Simulation summary

With HSE, we obtain for Br on the O site in baddeleyite-type HfO2 (charge +2, spin 1/2, on the O site with 3 Hf at a mean 2.08 Å, about C1 symmetry, nucleus: O with 3 Hf at 2.04 to 2.15 Å, 2.64 Å from the atom with the most spin) (remark: this charge is never the stable one) a ¹⁷O HFC principal value A_ii (lowest in magnitude) of -1.36 MHz, a ¹⁷O HFC principal value A_ii (second largest in magnitude) of -1.61 MHz, a ¹⁷O HFC principal value A_ii (greatest in magnitude) of -19.8 MHz and a core-polarization contribution to the ¹⁷O isotropic hyperfine coupling constant of 5.05 MHz. With RPBE//rev-vdW-DF2, we obtain for the reaction Al(C2H5)3* → Al(C2H5)2* + C2H5* on Al-terminated RuAl(100) precovered with 2.5 Me-amd per nm² (1.61 nm² cell, Me-amd: N,N'-dimethylacetamidinate) (remark: the layer rearranges into a higher form than its reference, and a lower one may exist; the clean surface's cell may differ in width) a change in apparent activation energy relative to the clean surface, both measured from the gas phase of 2.44 eV. With r²SCAN, we obtain for Cu self-diffusion along the coincidence interface of Cu(111) with N-terminated TiN(111) (matched at 4:3 surface cells, rotated by 30°, TiN strained by -2.4% and -2.4%) (remark: this method missed its lab check; an idealized interface; may depend on the cell's width) a Cu self-interstitial formation energy of 2.93 eV. With PW6B95-D3(BJ)//ωB97X-D3(BJ), we obtain for the gas-phase protolysis Pt(CH3)CpCl2 + HCl → PtCpCl3 + CH4 (remark: the same calculation in ωB97M-V missed its lab check on transition metals' reaction enthalpies) a ΔH of reaction at 298 K of -20.5 kJ/mol.